compound  space group  case  method  remark  result
grattarolaite (Fe<sub>3</sub>O<sub>7</sub>P)  R3m  temp. 600 K  r²SCAN+U  -  κ<sub>L</sub> 2.1 W/(m·K); phonon thermal conductivity of the isotopically pure crystal 2.1 W/(m·K); lattice thermal conductivity at a grain size of 100 nm 1.9 W/(m·K); lattice contribution to the thermal diffusivity 0.67 mm²/s; isochoric heat capacity Cv 3.18 MJ/(m³ K); heat-capacity-weighted mean anharmonic linewidth relative to frequency (%) 7.2
LiHSeO3  P212121  -  DFT-r2SCAN  -  average Li vibrational frequency ω<sub>av</sub> 407 1/cm; average H vibrational frequency ω<sub>av</sub> 1619 1/cm; average Se vibrational frequency ω<sub>av</sub> 241 1/cm; average O vibrational frequency ω<sub>av</sub> 423 1/cm
BiTeO<sub>4</sub>  Cc  -  DFT-r2SCAN  signs depend on the cell's orientation  piezo constant e31 0.00 C/m2; piezo constant e32 -0.22 C/m2; piezo constant e33 -2.05 C/m2; piezo constant e35 -0.86 C/m2
FeLiSiO<sub>4</sub>  Pc  -  r²SCAN+U and HSE06  signs depend on the cell's orientation  piezo constant e31 0.08 C/m2; piezo constant e32 -0.05 C/m2; piezo constant e33 0.05 C/m2; piezo constant e35 0.14 C/m2
Ba2TiSi2O8  P4bm  Ba 3d5/2 core level  DFT-HSE06  -  binding energy relative to the valence band maximum 773.11 eV
D022 Al<sub>3</sub>Ta  I4/mmm  -  DFT-r2SCAN  -  nearest-neighbour spacing d(Al–Al) 2.71 Å; shortest Ta–Al bond length 2.71 Å
ε-SnCu<sub>3</sub>  Pmmn  temp. 300 K  DFT-r2SCAN  -  cubic-to-harmonic force ratio in percent at classical thermal displacements 24; 4ph percentage of the scattering rate of heat-carrying modes 14; tunnelling contribution as a percentage of thermal conductivity 17
PdAg<sub>2</sub>P<sub>2</sub>O<sub>7</sub>  C2/c  -  DFT-r2SCAN  -  formation energy -1.5 eV per atom
RuTiBiO<sub>6</sub>  P312  temp. 300 K  DFT-r2SCAN  -  phonon frequency at 50% of cumulative κ<sub>lat</sub> (grain size 100 nm) 81 1/cm; phonon frequency at 90% of cumulative κ<sub>lat</sub> (grain size 100 nm) 305 1/cm
wurtz-stannite CdAg<sub>2</sub>SiS<sub>4</sub>  -  -  DFT-r2SCAN  -  largest component of the Pockels tensor 3.25 pm/V; maximum n³r 47.6 pm/V; maximum electro-optic figure of merit n³r/ε (ε along the field) 5.31 pm/V
AlIn<sub>7</sub>P<sub>8</sub>  F-43m  mobile holes (h⁺)  r²SCAN with spin–orbit coupling  -  (PF/τ)_max (300 K) 15 ×10¹⁰ W/(m K² s); (PF/τ)_max (600 K) 44 ×10¹⁰ W/(m K² s); (PF/τ)_max (900 K) 71 ×10¹⁰ W/(m K² s)
Rh2(SeO3)3  P63/m  -  DFT-r2SCAN  -  electron–LO-phonon coupling constant α<sub>e</sub> 1.63; stabilisation energy of the electron polaron 114 meV; conduction-band polaron mass 3.9 m₀; average longitudinal optical (LO) phonon energy 68 meV
KAsOF<sub>4</sub>  P2<sub>1</sub>/c  mobile holes (h⁺)  HSE06 with spin–orbit coupling  The holes are so heavy that they may hop rather than move in bands, which the calculation assumes  thermopower at 600 K for a doping level of 1e+18 cm⁻³ 816 μV K⁻¹; thermopower at 600 K for a doping level of 1e+19 cm⁻³ 617 μV K⁻¹; thermopower at 600 K for a doping level of 1e+20 cm⁻³ 419 μV K⁻¹; thermopower at 600 K for a doping level of 1e+21 cm⁻³ 221 μV K⁻¹
tuite (Ca<sub>3</sub>P<sub>2</sub>O<sub>8</sub>)  -  mobile holes (h⁺)  r²SCAN with spin–orbit coupling  -  thermopower at 900 K for a doping level of 1e+18 cm⁻³ 862 μV K⁻¹; thermopower at 900 K for a doping level of 1e+19 cm⁻³ 663 μV K⁻¹; thermopower at 900 K for a doping level of 1e+20 cm⁻³ 465 μV K⁻¹; thermopower at 900 K for a doping level of 1e+21 cm⁻³ 268 μV K⁻¹
SnGaAgTe<sub>4</sub>  I-4  mobile holes (h⁺)  HSE06 with spin–orbit coupling  -  thermopower at 600 K for a doping level of 1e+18 cm⁻³ 480 μV K⁻¹; thermopower at 600 K for a doping level of 1e+19 cm⁻³ 295 μV K⁻¹; thermopower at 600 K for a doping level of 1e+20 cm⁻³ 163 μV K⁻¹; thermopower at 600 K for a doping level of 1e+21 cm⁻³ 75 μV K⁻¹
Cu2CdGeSeS3  Cm  -  r²SCAN with spin–orbit coupling  The undoped crystal's own electrons and holes change the coefficient by 10 μV/K or more up to 10¹⁸ per cm³ at 600 K and up to 10¹⁹ at 900 K, and the second set's often at heavier doping and lower temperature too. Those values, of which some even have their sign reversed, hang on the gap, and on giving electrons and holes the same relaxation time. r2SCAN usually makes a gap too narrow. HSE06 gives these bands a gap of 1.40 eV  Seebeck coefficient α at 600 K without doping -339 μV K⁻¹; Seebeck coefficient α at 900 K without doping -216 μV K⁻¹